Computed values

Compound & Symmetry & Case & Theory & Density of states N(E) averaged over approximately E$_F$ ± 0.2 eV [states/eV per atom] \\
\hline
W2Mo3 & C2/m & on the lattice of Nb2Mo3 & DFT (LDA) & 0.565 \\
Zr$_5$TaSi$_4$ & P4/m & - & SCAN & 0.599 \\